Q: What does DFT (r2SCAN) give for SrCa2YS4 (strontium calcium yttrium sulfide) in #10?
A: The strontium 4d density of states at the Fermi energy per eV per strontium atom is 0.26, the calcium 3d density of states at the Fermi energy per eV per calcium atom is 0.25, the yttrium 4d density of states at the Fermi energy per eV per yttrium atom is 0.86 and the sulfur 3p density of states at the Fermi energy per eV per sulfur atom is 0.034.

Task: estimate the DFT (r2SCAN) result for NaTb(SO4)2·H2O in P3121 (remark: 4f levels left out).
Answer: convex hull distance ΔE_hull 0.0 meV per atom and calculated density 3.79 g/cm³